DFT results

La2Rh3Zn (R-3m) was studied in r²SCAN, where its unit cell dimension a equals 5.735 Å and its c equals 11.96 Å.
Within r2SCAN+D3(BJ), the point defect As_Se in BaAl₂S₂Se₂ (Cccm) (25% As substitution) is found to have a total spin moment ms of the cell of 1 Bohr magnetons and a maximum local spin moment of 0.418 Bohr magnetons.
Within r2SCAN50+SOC, the neutral point defect Vac_S (site 4 of 4) in CdZn₇S₆Te₂ (Cm) (calculated in a cell of 32 atoms) is found to have a theoretical largest gap near EF of 4.417 eV and a theoretical ε(lowest unoccupied) − ε(highest occupied) of 4.417 eV.
Within HSE06, RhCo3Ni2 (Pm) is found to have a theoretical energy band gap of 0.00 eV.
Within r²SCAN, the point defect Co_Cu in CuO (P4₂/mmc) (1/16 substitution) is found to have a substitution energy of -1.94 eV.
The point defect Ga_Mo in 2H-MoSe₂ (P6₃/mmc) (1/8 substitution) was studied in r2SCAN+D3(BJ)-ATM, where its theoretical largest gap near EF equals 0.539 eV and its theoretical ε(lowest unoccupied) − ε(highest occupied) equals 0.000 eV. Experimentally, undoped MoSe2 (P63/mmc) has a band gap of 1.1 eV (indirect).
GaSn2Bi (I-42d) was studied in HSE06, where its average volume per atom equals 33.8 Å^3/atom.
Co₆Zn₂CdSi₃ (Cmmm) was studied in SevenNet-0 (machine-learned potential), where its transverse elastic wave velocity in the polycrystal equals 2.638 km/s and its Debye characteristic temperature from elastic data equals 386.5 K.
Within PBEsol, Ta₄GaB (P4/mcc) is found to have an average volume per atom of 14.9 Å^3/atom.
Within r2SCAN+D3(BJ), Na substituting for Li in LiO8 (P-1) (1 in 4) is found to have a density of states within about 0.4 eV of the Fermi energy of 0.298 states/eV per atom.
The point defect O_Se (site 3 of 4) in 4H(a)-TaSe₂ (3.12% O substitution) was studied in r2SCAN+rVV10 (remark: doubtful: the cells may differ in a second way, such as a distortion that only some of them made, so their differences needn't come from the stated change), where its density of states within about 0.4 eV of the Fermi energy equals 0.591 states/eV per atom.
Zr2VTe6 (C2/m) was studied in HSE06+D3(BJ), where its density of states within about 0.4 eV of the Fermi energy equals 0.233 states/eV per atom, its spin polarization near the Fermi level equals 15.43 % and its maximum local spin moment equals 2.036 Bohr magnetons.
Hf₃TiN (Pm3̄m) was studied in PBEsol, where its Poisson's ratio (Hill) equals 0.254, its longitudinal sound speed in the polycrystalline material equals 4.967 km/s, its transverse elastic wave velocity in the polycrystal equals 2.852 km/s and its Debye characteristic temperature from elastic data equals 366.2 K.
MgZr₂Ir₃ (P4/mmm) was studied in r²SCAN, where its formation energy per atom equals -0.82 eV/atom.
Within PBEsol+DMFT, the point defect In_Fe in Heusler MnFe₂Si (6.25% In substitution) is found to have a largest long-lived d-shell local moment in the paramagnetic state of 2.785 Bohr magnetons and a maximum short-time (τ = 0) d-shell moment of 3.099 Bohr magnetons.
Within AM05, NbRu2Cu (P4/mmm) is found to have a density of states within about 0.4 eV of the Fermi energy of 0.945 states/eV per atom.